Computed values

Q: What does AM05 give for Ga$_{2}$Al$_{5}$P$_{7}$ (R3m) (in the Ga$_{2}$Al$_{5}$As$_{7}$ lattice)?
A: The calculated minimum vertical band gap is 1.601 eV.

Task: estimate the DFT-PBEsol result for Al$_{4}$SnO$_{8}$ (C2/m).
Answer: calculated minimum vertical band gap 3.594 eV

Task: estimate the HISS result for BaMg$_{2}$SeS$_{2}$ (Immm) (-1.5% axial strain in the [001] direction).
Answer: calculated minimum vertical band gap 3.189 eV

Task: estimate the WC result for Na$_{2}$Cd$_{2}$F$_{4}$BrCl (I4mm).
Answer: calculated minimum vertical band gap 2.786 eV

Task: estimate the r2SCAN+rVV10 result for Y$_{2}$ScAlO$_{6}$ (R-3) (in the La$_{2}$ScAlO$_{6}$ lattice).
Answer: calculated minimum vertical band gap 4.920 eV

Q: What does DFT-PBEsol give for KScTe$_{2}$ (P6$_{3}$/mmc)?
A: The calculated minimum vertical band gap is 1.268 eV.

Task: estimate the GW (G0W0 from r2SCAN) result for Zr$_{2}$PtNiGe$_{2}$ (R3m).
Answer: calculated minimum vertical band gap 1.591 eV

Task: estimate the GAM result for K$_{2}$Na$_{2}$MgZn$_{3}$P$_{4}$ (Fmm2) (+3% axial strain in the [100] direction).
Answer: calculated minimum vertical band gap 1.123 eV

Q: What does DFT-HSE06 give for chalcopyrite CuBSe$_{2}$ (I-42d) (biaxially strained by -3% in the (100) plane)?
A: The calculated minimum vertical band gap is 2.159 eV, the energy relative to the unstrained structure is 14.84 meV atom⁻¹ and the direction-averaged in-plane stress σ$_{ip}$ (positive for tension) is -4.774 GPa.

Task: estimate the AM05 result for Sb$_{2}$Ge$_{2}$O$_{7}$ (C2/m) (under 12 GPa).
Answer: calculated minimum vertical band gap 1.544 eV

Q: What does DD-r2SCANH give for HfZrN$_{2}$O (I4mm)?
A: The calculated minimum vertical band gap is 3.739 eV.

Q: What does DFT-r2SCAN give for Ti$_{2}$Pt$_{2}$TlSb (I-42d)?
A: The calculated minimum vertical band gap is 0.882 eV.

Q: What does r2SCAN+SOC give for Cd3Hg2ZnS6 (P3m1)?
A: The calculated minimum vertical band gap is 0.672 eV.

Q: What does BEEF-vdW give for Mg$_{2}$Zn$_{3}$S$_{2}$Se$_{3}$ (R3m)?
A: The calculated minimum vertical band gap is 1.618 eV.

Q: What does DFT-HSE06 give for Y$_{6}$WO$_{12}$ (R-3) (biaxially strained by +3% in the (11-20) plane)?
A: The calculated minimum vertical band gap is 4.698 eV.

Task: estimate the HSE06+D3(BJ) result for Ti2Pt2S6TeSe (Cm).
Answer: calculated minimum vertical band gap 1.074 eV and m$_{h}$* (harmonic average over directions) 0.563 mₑ

Task: estimate the RS-DDH result for In3AlP2As2 (R3m).
Answer: calculated minimum vertical band gap 1.067 eV

Task: estimate the DFT-HSE06 result for BaAlGaB$_{2}$O$_{7}$ (R3) (+1.2% axial strain in the [11-20] direction).
Answer: calculated minimum vertical band gap 6.136 eV

Q: What does DFT-HSE06 give for ScY$_{2}$AlN$_{4}$ (P2/m)?
A: The calculated minimum vertical band gap is 1.254 eV and the m$_{h}$* (harmonic average over directions) is 0.371 mₑ.

Q: What does TASK give for Li3H3I2ClBr3 (Cm)?
A: The calculated minimum vertical band gap is 5.428 eV.

Q: What does optB86b-vdW give for Ca$_{4}$SbCl$_{5}$ (Immm)?
A: The calculated minimum vertical band gap is 1.262 eV.

Q: What does HSE06+D3(BJ) give for Zr$_{3}$SSe$_{5}$ (P3m1) (under 4 GPa)?
A: The calculated minimum vertical band gap is 1.214 eV.

Q: What does r2SCANh give for Cd5S2Te3 (Imm2)?
A: The calculated minimum vertical band gap is 1.276 eV.

Task: estimate the DFT-r2SCAN result for YSc2InN4 (P4mm) (+1.5% biaxial strain in the (001) plane).
Answer: calculated minimum vertical band gap 0.829 eV